{"compound": "InRhS3", "space_group": "R3c", "method": "r2SCAN+rVV10", "total magnetic moment per atom [μB per atom]": 0.00}
{"compound": "NaCl-type LaO", "method": "r2SCAN+rVV10", "total magnetic moment per atom [μB per atom]": 0.00}
{"compound": "Ca3Mg4Si4Sr", "space_group": "P-6m2", "method": "r2SCAN meta-GGA", "total magnetic moment per atom [μB per atom]": 0.00}
{"compound": "ILaO", "space_group": "Imm2", "method": "r2SCAN+rVV10", "total magnetic moment per atom [μB per atom]": 0.00}
{"compound": "Gd2O7Si2", "space_group": "Fd-3m", "method": "r2SCAN meta-GGA", "total magnetic moment per atom [μB per atom]": 0.00}
{"compound": "SiSe2", "space_group": "Ibam", "method": "HSE06+D3", "total magnetic moment per atom [μB per atom]": 0.00}
{"compound": "Au2BaSiTe4", "space_group": "I222", "method": "r2SCANh", "total magnetic moment per atom [μB per atom]": 0.00}
{"compound": "LaSiSb", "space_group": "Cmcm", "method": "r2SCAN meta-GGA", "total magnetic moment per atom [μB per atom]": 0.00}